DFT results

## thermal ALD of iridium from cyclopentadienylbis(ethylene)iridium(I) and NH₃ on Ir(211), doses: 10 Pa for 2 s then 100 Pa for 10 s, with 5 s purges
a mean-field microkinetic model on optB88-vdW//rev-vdW-DF2 (worse than guessing on published processes) results
remark: this model missed its lab check; every site acts as a step edge in the model; the precursor already loosens a ligand as it lands; the model has no sink for the precursor's carbon, so any that stays limits growth; self-limited growth
net Ir deposition per ALD cycle at 300 °C: 5.5 atoms/nm²
net Ir deposition per ALD cycle at 400 °C: 3.1 atoms/nm²